DFT results

Q: What does PBEsol ΔSCF on r2SCAN+rVV10 geometries give for a surface Al atom (bonded to 3 O, and to Cl of the adsorbate; 0.3 Å below the adsorbate-free surface's top heavy atom) beside intact adsorbed SiH2Cl2 on pristine am-Al$_2$O$_3$ surface (at a coverage of 0.90/nm²) (remark: its lab check passed, but had no case like this; one small patch, and a learned potential made the glass; its calibration, in a metal, may not carry over; at best metastable, as a reacted form is lower)?
A: The core-level Al 2p3/2 binding energy (from the vacuum level of the adsorbate-free surface, calibrated to one measured line) is 79.50 eV.

Q: What does LAK on r2SCAN geometries give for an In atom (bonded to 5 O at 2.00 to 2.24 Å) in amorphous phase of In-Ga-Zn-O with 1:4:1 cation stoichiometry (pristine, quenched model 7) (remark: such values missed their lab check, which had only other elements; a learned potential made the glass)?
A: The quadrupole coupling C_Q of ¹¹⁵In is 136 MHz.

Q: What does rev-vdW-DF2 on r2SCAN+rVV10 geometries give for one H2O molecule in amorphous As2Se3 (at one cell's lowest site, centred 3.11 Å from the nearest atom of the undisturbed glass, closest contact H to Se 2.57 Å) (remark: not checked against measurements; a learned potential made the glass)?
A: The solution energy (from the free gas, negative if bound) is -0.60 eV.

Task: estimate the PBEsol result for AlSb (space group F$\bar{4}$3m, no. 216) (pure shear stress on the (111) plane in the [1$\bar{1}$0] direction) (remark: not checked against measurements).
Answer: engineering shear strain at the peak stress 24.5 %

Q: What does ωB97M-V/SMD//B3LYP-D4 give for the aqueous-phase oxidation of Zn(OH)(H$_2$O)$_2$-SeH (a model cluster for ZnSe) with H$_2$O$_2$ at the Zn-Se bond (1 M etchant, +3 explicit H2O, multi-step oxidation) (remark: this method missed its lab check; includes the metal's uptake of water; the metal may hold too few waters)?
A: The electronic energy of the reactant complex relative to the separated reactants is -82.8 kJ/mol, the electronic energy of the first transition state relative to the separated reactants (Zn-O forms) is -31.6 kJ/mol, the electronic energy of the intermediate relative to the separated reactants (with the bond whole and a new group other than water on the metal) is -70.6 kJ/mol and the electronic energy of the product complex relative to the separated reactants is -228.4 kJ/mol.

Q: What does transition-state theory on rev-vdW-DF2//r2SCAN+rVV10 give for the reaction ZnEt2 → ZnEt* + Et* (dissociative adsorption) on monolayer MoS2, with one top S in 16 missing (cell cross-section 1.40 nm² parallel to the surface) (remark: r2SCAN+rVV10 missed its lab check on barriers)?
A: The log10 of the rate constant of crossing the barrier in s⁻¹ (from the adsorbed state, 100 °C) is -2.8, the log10 of the rate constant of crossing the barrier in s⁻¹ (from the adsorbed state, 200 °C) is 0.5, the log10 of the rate constant of crossing the barrier in s⁻¹ (from the adsorbed state, 300 °C) is 2.6 and the log10 of the rate constant of crossing the barrier in s⁻¹ (from the adsorbed state, 400 °C) is 4.2.

Task: estimate the r2SCAN+rVV10//rev-vdW-DF2 result for Al(N(CH3)2)3 adsorbed on Al-terminated θ-CuAl2(001) precovered with 8.2 Cl per nm² (1.83 nm² of surface per periodic cell) (remark: the same calculation in rev-vdW-DF2 missed its lab check on clean surfaces; the surface itself rearranges).
Answer: adsorption energy (negative if bound) -0.71 eV

Task: estimate the r2SCAN+rVV10 result for a surface Ti atom (bonded to 7 Si, and to N of the adsorbate; 0.2 Å above the adsorbate-free surface's top heavy atom; one of 2 alike) beside intact adsorbed Ta(NtBu)(NEt2)3 on clean (001)-oriented C54 TiSi$_2$ surface (at a coverage of 0.64/nm²) (remark: the thin slab distorts; the surface is metastable, as it has a lower form; partly dissociated, with a bond stretched by over 18%; at best metastable, as a reacted form is lower; a bond of the surface opens).
Answer: shortest bond length Ti-Si 2.56 Å, longest bond length Ti-Si 2.80 Å and bond length Ti-N (to the adsorbate) 2.09 Å